{"compound": "hydroxylated (0001) surface of α-Al₂O₃ with a bridging OH density of 15.3 nm⁻²", "system": "reaction O-AlMeCl* + O3 → O-AlCl(OOOMe)* (oxidant's insertion; following O-H* + AlMe2Cl → O-AlMeCl* + CH4; the grafted Al is bonded to one O and two OH of the surface), cell cross-section 1.37 nm² parallel to the surface", "method": "rev-vdW-DF2//r2SCAN+rVV10", "remark": "not checked against measurements", "product energy referenced to the separated reactants [eV]": -3.31, "reaction energy ΔE, separated reactants → product, at the most favorable site found [eV]": -3.48}
{"compound": "hydroxylated wz-ZnO ((101̄0)) with surface densities of 3.0 terminal OH, 3.0 bridging OH and 3.0 H₂O per nm²", "system": "reaction O-H* + Zr(NMe2)4 → O-Zr(NMe2)3* + HNMe2 (first ligand exchange), cell cross-section 1.34 nm² parallel to the surface", "method": "r2SCAN+rVV10", "remark": "not checked against measurements", "energy change on going from the separated reactants to the separated products [eV]": -1.56, "E(separated products, best site found) − E(separated reactants) [eV]": -1.75, "reaction energy excluding product desorption (separated reactants to adsorbed products) [eV]": -1.80, "energy needed to release the adsorbed product into the gas phase [eV]": 0.24}
{"compound": "reaction AlH2(Me-amd)* → AlH2* + Me-amd* on Al/Cu-terminated θ-CuAl2(101)", "system": "Me-amd: N,N'-dimethylacetamidinate", "method": "rev-vdW-DF2", "remark": "this method puts whole depositions too far uphill", "ΔE_rxn (species adsorbed separately) [eV]": 0.29}
{"compound": "reaction COOH* → CO₂* + H* on Al-terminated D023-ZrAl₃(110)", "method": "optB88-vdW//rev-vdW-DF2", "remark": "not checked against measurements", "ΔE_rxn (species adsorbed separately) [eV]": -0.15}